{"compound": "Cu2SiO4", "space_group": "I-42d", "system": "+1.6% biaxial strain in the (001) plane, other dimensions held", "method": "DFT-r2SCAN", "mean nearest-neighbour distance [Å]": 1.730, "shortest Si–neighbor distance in the first coordination shell [Å]": 1.640, "first-shell Si bond distance (max.) [Å]": 1.640}